Computed values

When a surface F atom (bonded to Si; 0.5 Å below the adsorbate-free surface's top heavy atom) beside intact adsorbed MoO2Cl2 on Si(100)-(2×1), with one F on each dimer atom (coverage 0.85 per nm²) is calculated with r²SCAN+rVV10 (remark: a bond of the surface opens), the d_F-Si is 1.60 angstrom.

When a fluorine interstitial defect (F_i) in alpha-quartz silicon(IV) oxide (defect charge 0, C1 point symmetry) is calculated with DFT-r2SCAN, the F-Si bond distance at the defect site is 1.645 angstrom and the net spin magnetic moment is 1 μ_B.